Simulation summary

amorphous InGaZnO4 of low density (5.24 g/cm³), nearest metal to an H on metal at an O vacancy holding one H (charge +1)
functional: LAK on r2SCAN geometries
remark: such values missed their lab check; a learned potential made the glass; some sites aren't minima in HSE06; some sites include a lasting rearrangement of the glass
size of the quadrupole coupling C_Q of ⁷¹Ga (highest of 13 sites where that is Ga): 23.3 MHz
scatter (1σ) of the size of the quadrupole coupling C_Q of ⁷¹Ga (over 13 sites where that is Ga): 5.1 MHz

amorphous form of Ga2O3, nearest metal to an H on metal at an O vacancy holding one H (charge +1)
functional: DFT (r2SCAN)
remark: such values missed their lab check; a learned potential made the glass; some sites include a lasting rearrangement of the glass
size of the quadrupole coupling C_Q of ⁷¹Ga (mean over 12 sites where that is Ga): 19.7 MHz
size of the quadrupole coupling C_Q of ⁷¹Ga (lowest of 12 sites where that is Ga): 6.6 MHz
size of the quadrupole coupling C_Q of ⁷¹Ga (highest of 12 sites where that is Ga): 30.6 MHz
scatter (1σ) of the size of the quadrupole coupling C_Q of ⁷¹Ga (over 12 sites where that is Ga): 7.2 MHz
size of the quadrupole coupling C_Q of ⁷¹Ga (mean over the 5 sites where it's bonded to 3 O and 1 H): 21.2 MHz
size of the quadrupole coupling C_Q of ⁷¹Ga (mean over the 7 sites where it's bonded to 4 O and 1 H): 18.7 MHz

amorphous In-Ga-Zn oxide (In:Ga:Zn = 1:3:6), nearest metal to an H on metal at interstitial H (charge -1)
functional: DFT (r2SCAN)
remark: such values missed their lab check; a learned potential made the glass; some sites include a lasting rearrangement of the glass; most sites probably have a lower form
size of the quadrupole coupling C_Q of ⁷¹Ga (highest of 7 sites where that is Ga): 23.5 MHz
scatter (1σ) of the size of the quadrupole coupling C_Q of ⁷¹Ga (over 7 sites where that is Ga): 3.7 MHz

amorphous In-Ga oxide (In:Ga = 1:1), nearest metal to an H on metal at interstitial H (charge -1)
functional: HSE06 on r2SCAN geometries
remark: such values missed their lab check; a learned potential made the glass; some sites include a lasting rearrangement of the glass; most sites probably have a lower form
size of the quadrupole coupling C_Q of ⁷¹Ga (mean over 10 sites where that is Ga): 19.1 MHz
size of the quadrupole coupling C_Q of ⁷¹Ga (lowest of 10 sites where that is Ga): 10.9 MHz
size of the quadrupole coupling C_Q of ⁷¹Ga (highest of 10 sites where that is Ga): 25.5 MHz
scatter (1σ) of the size of the quadrupole coupling C_Q of ⁷¹Ga (over 10 sites where that is Ga): 4.8 MHz
size of the quadrupole coupling C_Q of ⁷¹Ga (mean over the 4 sites where it's bonded to 3 O and 1 H): 18.9 MHz
size of the quadrupole coupling C_Q of ⁷¹Ga (mean over the 5 sites where it's bonded to 4 O and 1 H): 19.4 MHz